First-principles data

- Zr2Si2TeS (space group No. 99): PET-OMat-S (machine-learned potential) Voigt–Reuss–Hill shear modulus 50.98 GPa, VRH Young's modulus 124.4 GPa, C11 195.0 GPa, C12 45.18 GPa, C13 38.17 GPa, C33 85.20 GPa
- Li8Te3SeO16 (space group No. 3): PBEsol Voigt–Reuss–Hill shear modulus 42.45 GPa, VRH Young's modulus 106.8 GPa, ω_max(Γ) of the simulation cell 773.9 1/cm, ΔE_mix vs. P4122 Li2TeO4 and P4122 Li2SeO4 4.830 meV atom⁻¹, Voigt-Reuss-Hill Poisson ratio ν_VRH 0.258, longitudinal wave speed cL in a polycrystal 5.488 km s⁻¹
- Mn3Fe2Ge3 (space group P63/mcm): MACE-MPA-0 (machine-learned potential) Voigt–Reuss–Hill shear modulus 56.02 GPa, VRH Young's modulus 142.3 GPa, C11 173.4 GPa, C12 77.14 GPa, C13 49.34 GPa, C33 231.6 GPa
- Hg4CdZn2STe6 (space group No. 8): Stillinger-Weber (force field) Voigt–Reuss–Hill shear modulus 17.27 GPa, VRH Young's modulus 46.34 GPa, ω_max(Γ) of the simulation cell 379.6 1/cm, ΔE_mix vs. Cm Cd3Hg4STe6 and Cm Zn3Hg4STe6 6.342 meV atom⁻¹, Voigt-Reuss-Hill Poisson ratio ν_VRH 0.342, longitudinal wave speed cL in a polycrystal 3.173 km s⁻¹